Computed values

HSE06 hybrid DFT predicts that CdTe2Zn (space group #25) (+2% biaxial strain in the (001) plane, other dimensions held) has a computed energy gap of 1.59 eV. HSE06 hybrid DFT predicts that NaIn2I3 (space group Immm) (-4.5% biaxial strain in the (010) plane, other dimensions held) has a computed energy gap of 1.80 eV. HSE06 hybrid DFT predicts that Ge2S5TeZr (space group #8) has a computed energy gap of 1.16 eV. HISS predicts that WF3 (space group C2/m) (+2.4% biaxial strain in the (001) plane, other dimensions held) has a computed energy gap of 1.31 eV. MS-B86bl predicts that stannite Cu2GeS4Zn (space group #121) has a computed energy gap of 0.62 eV. In the lab, it shows a band gap of 2.25 eV (stannite, 300 K, direct). r²SCAN+rVV10 gives O2Si (space group #122) a computed energy gap of 6.42 eV. Experiment gives O2Si (quartz, P3121) a band gap of 9.0 eV (approximate). HISS+SOC gives GeIrMo (space group #216) a computed energy gap of 0.00 eV. HSE06 hybrid DFT predicts that CsVTe2 (space group C2/c) has a computed energy gap of 0.66 eV. HSE06 hybrid DFT gives MgSSe4Zn4 (space group #160) (at 4.5 GPa) a computed energy gap of 2.83 eV. RS-DDH gives GaN2Sc (space group #10) (+2.4% biaxial strain in the (100) plane, other dimensions held) a computed energy gap of 2.17 eV. HSE06+D3 predicts that 1T-HfSe2 (space group P-3m1) (+1.6% uniaxial strain along [1-100], other dimensions held) has a computed energy gap of 1.19 eV. In experiments on unstrained HfSe2 (CdI2 type, P-3m1), the band gap is 1.13 eV (indirect, optical absorption). HSE06 hybrid DFT gives fluorite CeO2 (+0.5% biaxial strain in the (111) plane) a computed energy gap of 3.59 eV. In the lab, unstrained CeO2 (Fm-3m) shows a band gap of 3.2 eV (approximate value). r2SCAN meta-GGA predicts that Al2As4BGa (space group #156) has a computed energy gap of 0.34 eV. HSE06 hybrid DFT predicts that Ru5Ni (space group P-6m2) (+3.6% uniaxial strain along [1-100]) has a computed energy gap of 0.00 eV. DFT (PBEsol) predicts that In3LaPt (space group #107) (+1% biaxial strain in the (001) plane) has a computed energy gap of 0.00 eV. HSE06 hybrid DFT gives Ba3CdSb4Zn (space group #8) a computed energy gap of 0.00 eV.